DFT results

Ir2CuZn in P4mm, -1.5% uniaxial strain along [100] by optB88-vdW -> calculated energy gap 0.00 eV
Br2 Ca1 Cl2 Cs1 Rb1 in I4mm by PET-MAD-S 1.6 (machine-learned potential) -> formation enthalpy -2.42 eV per atom
Cd1 Pb1 S3 Sn1 in P3m1, -0.75% biaxial strain in the (0001) plane by SevenNet-0 (machine-learned potential) (remark: without LO-TO splitting) -> highest Γ-point phonon frequency 250 cm-1
Ir1 Rh1 W2 in Pmm2 by r2SCAN -> cell length a 2.757 Å, unit-cell parameter b 4.444 Å, lattice constant c 4.817 Å, mass per unit volume 18.65 g/cm3, mean nearest-neighbor separation 2.714 Å
CsTl2NbSe4 in I-42m by rMGGAC (remark: doubtful) -> average electron effective mass 1.16 mₑ
F6 Ga1 In1 Mn1 in P312 by HSE06 (remark: without LO-TO splitting) -> highest Γ-point phonon frequency 509 cm-1
Au1 Cl1 Cs1 K1 in R3m by HSE06 -> calculated energy gap 3.26 eV
Ga2 Ge1 Mg1 N4 in I-42m, -1.5% uniaxial strain along [001] by PBEsol -> frequency of the lowest Γ-point optical mode (negative values denote imaginary frequencies) 202.3 cm-1
ordered Mg0.5Hg0.5Te in I-42d by PBEsol (remark: doubtful) -> static dielectric constant ε0 13.6
Cu3 Ge1 Sr2 in R-3m by r2SCAN -> electronic density of states near the Fermi level (within about 0.2 eV) 0.455 states/eV per atom, Hill-averaged shear modulus GH 25.71 GPa, VRH Young's modulus 67.38 GPa, elastic stiffness c11 102.3 GPa, elastic stiffness c12 39.07 GPa, elastic stiffness c13 41.32 GPa
C2 Cl1 N1 O1 in P-1, at 3 GPa by PET-OMAD-S+D3(BJ) (machine-learned potential) -> volume per atom 13.6 Å³ per atom
L12 CrNi3 in Pm-3m by HSE12s (remark: doubtful: the cell isn't fully relaxed) -> net magnetic moment μ 1.92 μ_B/atom
Ga2 Mn1 Ti1 in P4/mmm by r2SCAN -> electronic density of states near the Fermi level (within about 0.4 eV) 0.583 states/eV per atom, degree of spin polarisation around EF -20.64 %, maximum local spin moment 3.548 μ_B
Co1 Cu3 Ni2 Sn6 in R-3 by HISS -> volume per atom 17.5 Å³ per atom
O5 S1 W2 in P4mm, +0.5% biaxial strain in the (110) plane by HSE06 (remark: doubtful: two programs disagree under PBEsol) -> frequency of the lowest Γ-point optical mode (negative values denote imaginary frequencies) -43.49 cm-1
ordered RbMgP0.5Sb0.5 in P4mm by BLYP -> average electron effective mass 0.15 mₑ